Calculated properties

At the AM05 level, Te (Pbam, no. 55) (at 4 GPa) (remark: doubtful: differences from other cells or methods may come from unequal k-meshes, smearings or other settings) shows a density of states N(E) averaged over approximately EF ± 0.4 eV of 0.550 states/eV per atom and a relative enthalpy ΔH vs. the Pm-3m polymorph of 3.44 meV atom⁻¹. According to LDA, Ga3N2As (P3m1, no. 156) (remark: doubtful) has a density of states N(E) averaged over approximately EF ± 0.4 eV of 0.128 states/eV per atom. According to PBE, NaEuZn2 (P4/mmm) has a density of states N(E) averaged over approximately EF ± 0.4 eV of 1.114 states/eV per atom and a highest spin magnetic moment among all atomic sites of 6.570 μB. According to r2SCAN, AlBAs2 (C2/m, no. 12) has a density of states N(E) averaged over approximately EF ± 0.4 eV of 0.089 states/eV per atom. According to r2SCAN, Fe (I4/mmm, no. 139) (-1.5% biaxial strain in the (001) plane, other dimensions held) has a density of states N(E) averaged over approximately EF ± 0.4 eV of 1.011 states/eV per atom, a highest spin magnetic moment among all atomic sites of 2.344 μB, an E_strain of 3.111 meV atom⁻¹ and an average in-plane stress (σxx + σyy)/2 (tensile > 0) of -4.503 GPa. In experiments on unstrained Fe (fcc, Fm-3m), the ordered moment is 0.7 μB (for Fe, metastable fcc phase). At the r2SCAN+D3(BJ)-ATM level, WMoN2 (P3m1, no. 156) shows a density of states N(E) averaged over approximately EF ± 0.4 eV of 0.355 states/eV per atom. According to PBE, VMo2N3 (P-6m2, no. 187) has a density of states N(E) averaged over approximately EF ± 0.4 eV of 0.513 states/eV per atom. At the r2SCAN level, TiRuNi2Si8 (Cmmm, no. 65) (at 16 GPa) shows a density of states N(E) averaged over approximately EF ± 0.4 eV of 0.249 states/eV per atom. According to PBE, TiNiSi4 (P2/c, no. 13) (at 5 GPa) has a density of states N(E) averaged over approximately EF ± 0.4 eV of 0.343 states/eV per atom. At the revPBE level, CoWP (Pnma, no. 62) (remark: doubtful: the average over energy may be far from the value at the Fermi level itself, and can even change the other way) shows a density of states N(E) averaged over approximately EF ± 0.4 eV of 0.636 states/eV per atom. At the PW91 level, Ta2NbCo9 (R3m, no. 160) shows a density of states N(E) averaged over approximately EF ± 0.4 eV of 1.031 states/eV per atom. According to GFN1-xTB (tight binding), luberoite (Pt5Se4) (-4.5% biaxial strain in the (001) plane) has a density of states N(E) averaged over approximately EF ± 0.4 eV of 0.395 states/eV per atom, an E_strain of 48.24 meV atom⁻¹ and an average in-plane stress (σxx + σyy)/2 (tensile > 0) of -9.447 GPa. According to r2SCAN, Al2Au (I4/mcm, no. 140) (on the lattice of Al2Cu) has a density of states N(E) averaged over approximately EF ± 0.4 eV of 0.266 states/eV per atom. According to LDA, HfWO4 (Pmmm, no. 47) has a density of states N(E) averaged over approximately EF ± 0.4 eV of 0.488 states/eV per atom. At the LDA level, MgCdNi4O8 (F-43m, no. 216) shows a density of states N(E) averaged over approximately EF ± 0.4 eV of 0.607 states/eV per atom, a near-EF spin polarization of 53.88 % and a highest spin magnetic moment among all atomic sites of 0.620 μB. According to PBEsol, Si8C5Ge3 (Cm, no. 8) (+2.4% uniaxial strain along [001], other dimensions held) has a density of states N(E) averaged over approximately EF ± 0.4 eV of 0.149 states/eV per atom, an E_strain of 6.236 meV atom⁻¹ and a tension-positive uniaxial stress of 6.171 GPa. According to PBE, TaNbCo4 (P-6m2, no. 187) (-2.4% biaxial strain in the (0001) plane) has a density of states N(E) averaged over approximately EF ± 0.4 eV of 1.414 states/eV per atom and a highest spin magnetic moment among all atomic sites of 0.000 μB. According to PBE, TiVCo2Si2 (Pmn2_1, no. 31) has a density of states N(E) averaged over approximately EF ± 0.4 eV of 0.807 states/eV per atom. According to r2SCAN, La2Ag3Cu3Al4 (Amm2, no. 38) (-0.8% uniaxial strain along [010]) has a density of states N(E) averaged over approximately EF ± 0.4 eV of 0.420 states/eV per atom, an E_strain of 0.340 meV atom⁻¹ and a tension-positive uniaxial stress of -0.924 GPa. According to PBEsol, WCo2Al (Fm-3m, no. 225) (spins ferromagnetic) (remark: doubtful) has a density of states N(E) averaged over approximately EF ± 0.4 eV of 0.919 states/eV per atom and a near-EF spin polarization of -24.01 %. According to rev-vdW-DF2, WTi2ReS8 (Pmm2, no. 25) has a density of states N(E) averaged over approximately EF ± 0.4 eV of 0.431 states/eV per atom. At the PW91 level, TiNb (Pm-3m, no. 221) shows a density of states N(E) averaged over approximately EF ± 0.4 eV of 1.745 states/eV per atom. At the PBE+D3(BJ) level, HfMo2ReS8 (P3m1, no. 156) shows a density of states N(E) averaged over approximately EF ± 0.4 eV of 0.265 states/eV per atom, a near-EF spin polarization of 14.52 % and a highest spin magnetic moment among all atomic sites of 0.397 μB. According to PBEsol, Th3Tl5 (Cmcm) has a density of states N(E) averaged over approximately EF ± 0.4 eV of 0.616 states/eV per atom.